First-principles data

tetragonal sodium lanthanum titanate (P4/mmm, #123); PBE; formation energy per atom: -3.02 eV per atom